At the vdW-DF2 level, the (100) surface of Fe₂ZnAl (I4̄m2, #119) (3.6 Å thick) (remark: doubtful: it includes the strain energy of another functional's geometry) shows a surface energy of 1.47 J/m2.
At the r²SCAN level, the (001) surface of V₁₀Mn (C2/m, #12) (14.6 Å thick) shows a surface energy of 2.93 J/m2.
At the WC level, the (11-20) surface of Zr2N2S (P-3m1) (5.4 Å film) (remark: doubtful: it includes the strain energy of another functional's geometry) shows a surface energy of 1.83 J/m2.
According to HSE06, the (112̄0) surface of ordered AlAs₀.₆Sb₀.₄ (R3m, #160) (6.2 Å thick) has a surface energy of 0.71 J/m2.
According to vdW-DF2, the (112̄0) surface of layered LiRhO₂ (R3̄m, #166) (7.6 Å thick) (remark: doubtful: it includes the strain energy of another functional's geometry) has a surface energy of 1.97 J/m2.
According to revTPSS, the (100) surface of LiMgBN2 (I-4m2) (3.8 Å film) (remark: doubtful: it includes the strain energy of another functional's geometry) has a surface energy of 0.66 J/m2.
According to PET-MAD-S 1.6 (machine-learned potential), the (112̄0) surface of Zn₃S₂Se (P3m1, #156) (7.7 Å thick) has a surface energy of 0.48 J/m2.
At the r²SCAN level, the (110) surface of bismuth(III) fluoride (BiF₃) (Cmcm, #63) (13.7 Å thick) shows a surface energy of 0.39 J/m2.
At the r2SCAN+rVV10 level, the (112̄0) surface of ordered Hg₀.₂₅Zn₀.₇₅S (P3m1, #156) (3.9 Å thick) (remark: doubtful: it includes the strain energy of another functional's geometry) shows a surface energy of 0.43 J/m2.
At the vdW-DF2 level, the (101̄0) surface of Li₃LaAs₂ (P3̄m1, #164) (14.9 Å thick) (remark: doubtful: it includes the strain energy of another functional's geometry) shows a surface energy of 1.06 J/m2.
At the LDA level, the (100) surface of ordered Sn₀.₈Ge₀.₂Te (I4, #79) (14.7 Å thick) (remark: doubtful: it includes the strain energy of another functional's geometry) shows a surface energy of 0.36 J/m2.
At the PBEsol level, the (10-10) surface of Pd3Ni3Ge2Si (P-62m) (10.7 Å film) shows a surface energy of 1.71 J/m2.
At the PBEsol level, the (010) surface of CrNiP (Pnma, #62) (7.0 Å thick) (remark: not the ground state) shows a surface energy of 2.25 J/m2.
At the optB88-vdW level, the (100) surface of Pd₂Ni (I4/mmm, #139) (4.1 Å thick) (remark: doubtful: it includes the strain energy of another functional's geometry) shows a surface energy of 2.03 J/m2.
According to r²SCAN, the (101) surface of CoPt₄Ni (P4/mmm, #123) (10.5 Å thick) has a surface energy of 2.04 J/m2.
According to r²SCAN, the (100) surface of MgHg₂Zn₂Te₅ (Imm2, #44) (8.9 Å thick) has a surface energy of 0.24 J/m2.
According to r2SCAN+D3(BJ)-ATM, the (110) surface of CaSc₄Pd₅ (P4/mmm, #123) (7.0 Å thick) has a surface energy of 1.37 J/m2.
According to LDA, the (010) surface of InAl₂Sb₃ (Imm2, #44) (6.7 Å thick) (remark: doubtful: it includes the strain energy of another functional's geometry) has a surface energy of 0.74 J/m2.
According to r2SCAN+SOC, the (110) surface of Zr2NbPd (P4/mmm) (4.7 Å film) (remark: doubtful: it includes the strain energy of another functional's geometry) has a surface energy of 1.74 J/m2.
According to LDA, the (111) surface of Zr₆In₂N (Fm3̄m, #225) (20.6 Å thick) (remark: doubtful: it includes the strain energy of another functional's geometry) has a surface energy of 1.83 J/m2.
At the PBEsol level, the (100) surface of HfWO₄ (P4/nmm, #129) (3.5 Å thick) (remark: doubtful: the cells may differ in a second way, such as a distortion that only some of them made, so their differences needn't come from the stated change) shows a surface energy of 1.03 J/m2.
At the SG4 level, the (112̄0) surface of Nb₄NiInC₂ (P6̄m2, #187) (7.8 Å thick) (remark: doubtful: it includes the strain energy of another functional's geometry) shows a surface energy of 2.67 J/m2.
According to MS-B86bl, the (010) surface of Sc3P2 (Pnma) (7.5 Å film) (remark: doubtful: it includes the strain energy of another functional's geometry) has a surface energy of 1.54 J/m2.
At the PBEsol level, the (101̄0) surface of IrRh₂NiAl₄ (R3̄m, #166) (4.8 Å thick) shows a surface energy of 2.26 J/m2.
At the PBEsol level, the (110) surface of LaPt (Fm-3m) (16.8 Å film) shows a surface energy of 1.13 J/m2.
According to SCAN+rVV10, the (110) surface of RuPdP (F-43m) (7.8 Å film) (remark: doubtful: it includes the strain energy of another functional's geometry) has a surface energy of 1.96 J/m2.
According to r²SCAN, the (100) surface of YNiSiN (P4/nmm) (9.0 Å film) has a surface energy of 1.85 J/m2.
According to r2SCAN+SOC, the (110) surface of IrRhZnGa (F-43m) (6.3 Å film) has a surface energy of 1.91 J/m2.
At the SevenNet-0 (machine-learned potential) level, the (010) surface of RbSb (P2₁/c, #14) (17.9 Å thick) shows a surface energy of 0.19 J/m2.
According to PBEsol, the (010) surface of InGa₄P₄As (Cm, #8) (5.9 Å thick) has a surface energy of 0.83 J/m2.
At the LDA level, the (010) surface of Ga₂Al₂NP₃ (Cm, #8) (3.7 Å thick) (remark: doubtful: it includes the strain energy of another functional's geometry) shows a surface energy of 0.78 J/m2.
According to r2SCAN+rVV10, the (100) surface of Pb₃CdS₄ (Imm2, #44) (10.1 Å thick) has a surface energy of 0.67 J/m2.